Computed values

Compound; Space group; System; Method; Remark; Result
AlGaIn3P6Sc; No. 5; -; rSCAN; -; effective mass of electrons 0.42 m_e
Ag2SrZn; No. 166; -; r2SCAN-L; -; "average DOS within approximately ±0.2 eV of the Fermi level 0.445 states/eV per atom; average Fermi velocity 7.565 10⁵ m/s"
NbPdTi2(1 1 0) surface; No. 123; thickness t = 9.0 Å; r2SCAN+SOC; -; E_vac − E_F 4.16 eV
Ag3Mg4Pd2; No. 164; -; MS1; -; average DOS within approximately ±0.2 eV of the Fermi level 0.344 states/eV per atom
ordered GaAs0.25Sb0.75; No. 115; Sb_As[0], 32-atom simulation cell; DFT-r2SCAN; -; "average outward movement of the atoms coordinating the defect site 0.126 Å; maximum host-atom displacement 0.126 Å"
Sc2Zn3Si; Fmmm; -; vdW-DF3-opt2; -; cell volume per atom 16.5 Å3/atom
AlMoTi2; No. 123; -; HSEsol+SOC; -; computed electronic band gap 0.00 eV
NiAgCu2; R3m; (11-20) surface, 6.6 Å film; DFT-HSE06; -; magnetic moment 0.23 μ_B/atom
RbInBiH; R3m; neutral H vacancy, 32-atom cell, from the pure elements; DFT-PBEsol; -; E_f 0.49 eV
ordered Na0.25Li0.75S; No. 21; -; MACE-MPA-0 (machine-learned potential); -; cell volume per atom 23.0 Å3/atom
Bi3InNi2; No. 132; -; DFT-PBEsol; -; "second-order elastic constant C33 158.2 GPa; second-order elastic constant C44 11.28 GPa; ω_max(Γ) of the simulation cell 137.7 cm^-1; Voigt-Reuss-Hill Poisson ratio ν_VRH 0.378; longitudinal sound velocity v_l (polycrystalline) 3.266 km s⁻¹; aggregate shear-wave velocity V_S 1.446 km s⁻¹"
Co2Fe3Ni3; No. 99; -; EAM (force field); -; cell volume per atom 11.2 Å3/atom
RbAgH2Br4; I222; -; DFT-PBEsol; -; frequency of the lowest Γ-point optical mode (negative values denote imaginary frequencies) 23.79 cm^-1
Ag4Au3; No. 12; -; r2SCAN+rVV10; -; formation energy per atom -0.01 eV atom⁻¹
HfNiRhZn; No. 119; -; DFT-HSE06; doubtful: it includes the strain energy of another functional's geometry; formation energy per atom -0.70 eV atom⁻¹
HfNiPt2Si4; No. 6; Au_Pt (9-fold site), on 1 of 8 sublattice sites; r2SCAN+SOC; doubtful: it includes the strain energy of another functional's geometry; substitution energy E_sub 1.44 eV
PbSnTe2; R3m; neutral Sn-on-Pb antisite, 28-atom cell, from the pure elements; DFT-r2SCAN; -; E_f 0.47 eV
LaO2(0 1 0) surface; No. 38; thickness t = 3.7 Å; DFT-r2SCAN; -; "average distance from each atom to its closest neighbor 1.987 Å; distance between the top and bottom atomic planes of the slab 3.172 Å; closest atom–atom distance 1.475 Å"
CoScSi2Zr(0 0 1) surface; No. 12; thickness t = 8.2 Å; vdW-DF3-opt1; -; average DOS within approximately ±0.2 eV of the Fermi level 0.997 states/eV per atom
InKTe2; No. 122; -; SevenNet-0 (machine-learned potential); -; formation energy per atom -0.69 eV atom⁻¹
Ag3Au; No. 63; -; DFT-r2SCAN; -; formation energy per atom -0.04 eV atom⁻¹
Co3Ni8; C2/m; (100) surface, 3.8 Å film; DFT-r2SCAN; -; E_vac − E_F 4.66 eV
Hg3Y(10-10) surface; No. 194; thickness t = 11.3 Å; DFT-PBEsol; -; average DOS within approximately ±0.2 eV of the Fermi level 0.652 states/eV per atom
AgMg3Y3Zn2; No. 157; Zn_Y[0], 27-atom simulation cell; DFT-r2SCAN; -; "average outward movement of the atoms coordinating the defect site -0.063 Å; maximum host-atom displacement 0.153 Å"